DFT results

crystal	case	theory	principal ¹⁷O hyperfine value (smallest in size) [MHz]	principal ¹⁷O hyperfine value (middle in size) [MHz]	principal ¹⁷O hyperfine value (largest in size) [MHz]	core-polarization part of the isotropic ¹⁷O hyperfine coupling [MHz]
baddeleyite-type HfO2	Tc on Hf's site, charge -2, spin 1/2, about C1 symmetry, nucleus: O with 2 Hf at 2.00 to 2.03 Å and 1 Tc at 2.07 Å, 2.07 Å from the atom with the most spin	DFT-HSE06	4.71	-6.70	7.01	1.86